DFT results

* CaBeO₂ (I4̄2d), (1 1 0) slab: r²SCAN valence band maximum below the vacuum level 4.69 eV
* Ba3Sr3Ag4Te14 (P63/m), (10-12) surface: r²SCAN+rVV10 valence band maximum below the vacuum level 4.63 eV
* CaO2 (Immm), (110) surface: r²SCAN valence band maximum below the vacuum level 4.73 eV
* beta-trisilicon tetranitride, (112̄0) slab: r²SCAN valence band maximum below the vacuum level 5.22 eV
* Cs₆ZnTl₆Ge₆ (R3̄), (101̄1) slab: GGA-PBEsol valence band maximum below the vacuum level 2.48 eV
* RaZrS3 (P63/mmc), (10-10) surface: r²SCAN+rVV10 valence band maximum below the vacuum level 4.63 eV
* potassium cuprate(III) (KCuO₂) (Cmcm), (1 1 0) slab: r²SCAN+U valence band maximum below the vacuum level 4.08 eV
* Ga2Sn2O7 (I4/m), (110) surface: r²SCAN valence band maximum below the vacuum level 6.99 eV
* KFeOS (Cmcm), (0 1 0) slab: r²SCAN valence band maximum below the vacuum level 5.48 eV
* Ga₂Se₅ (Pnnm), (0 1 0) slab: r²SCAN valence band maximum below the vacuum level 5.72 eV
* Na₄CaBi₂ (R3̄m), (0001) slab: r²SCAN+rVV10 valence band maximum below the vacuum level 2.78 eV
* Ba₂CrOsO₆ (Fm3̄m), (2 1 1) slab: r²SCAN valence band maximum below the vacuum level 3.93 eV
* TlBiTi₂O₆ (R3m), (112̄0) slab: r²SCAN valence band maximum below the vacuum level 4.79 eV
* alpha-PbO2-type GeO2 (Pbcn), (021) surface: GGA-PBEsol valence band maximum below the vacuum level 8.12 eV
* Ca₂BeH₂F₄ (I4̄2m), (1 0 2) slab: r²SCAN+rVV10 valence band maximum below the vacuum level 5.70 eV
* LiMg₂Sc₂AsS₄ (C2/m), (3 1 2̄) slab: r²SCAN+rVV10 valence band maximum below the vacuum level 4.81 eV
* Mo2O3 (Ia-3), (111) surface: r²SCAN+U valence band maximum below the vacuum level 4.63 eV
* cubic dysprosium sesquioxide, (1 1 1) slab: r²SCAN (remark: 4f levels left out) valence band maximum below the vacuum level 5.68 eV
* MgZnCl4 (P2/m), (001) surface: r²SCAN valence band maximum below the vacuum level 8.28 eV
* ilmenite-type ZnTiO3 (R-3), (0001) surface: r²SCAN valence band maximum below the vacuum level 6.59 eV
* germanium(II) telluride (GeTe) (Pnma), (1 0 0) slab: r²SCAN+rVV10 valence band maximum below the vacuum level 4.51 eV
* CrVO2(OH)2 (C2/m), (100) surface: r²SCAN+rVV10 valence band maximum below the vacuum level 3.16 eV
* InAl4N5 (Cmc21), (010) surface: r²SCAN+rVV10 valence band maximum below the vacuum level 5.54 eV
* InGeS (R3̄m), (0001) slab: r²SCAN+rVV10 valence band maximum below the vacuum level 5.71 eV
* Li₃CaSbO₅ (P1̄), (1 1 1̄) slab: r²SCAN valence band maximum below the vacuum level 5.68 eV
* HgNiMn₂O₆ (Cmcm), (0 0 1) slab: r²SCAN+U valence band maximum below the vacuum level 6.24 eV
* BaLa₂S₂F₄ (I4/mmm), (0 0 1) slab: r²SCAN valence band maximum below the vacuum level 5.64 eV
* TiTaO₃N (P2₁/c), (2 1 1̄) slab: r²SCAN valence band maximum below the vacuum level 6.76 eV
* InSbTe (Pnma), (001) surface: r²SCAN+rVV10 valence band maximum below the vacuum level 5.39 eV
* CsGeBi (C222₁), (1 0 0) slab: r²SCAN valence band maximum below the vacuum level 3.27 eV
* Lu₂Sc₂Te₃Se₂S₂ (P1̄), (0 1 1) slab: r²SCAN valence band maximum below the vacuum level 5.62 eV
* thallium bismuth ditelluride (TlBiTe₂) (P6₃/mmc), (0001) slab: r²SCAN+rVV10 valence band maximum below the vacuum level 4.35 eV